Computed values

Task: estimate the PBEsol ΔSCF on r2SCAN+rVV10 geometries result for a surface Pd atom (bonded to H and 9 Pd; level with the adsorbate-free surface's top heavy atom; one of 6 alike) beside reacted AsH3 (split into As (on Pd) and 3 × H (on Pd)) on pristine Pd(111) (coverage = 0.95/nm2) (remark: its lab check passed, but had no case like this; other products may be lower).
Answer: Pd 3d5/2 BE (vs. E$_{F}$, one-point calibration to experiment) 335.04 eV and ΔBE(Pd 3d5/2) vs. the substrate peak -0.04 eV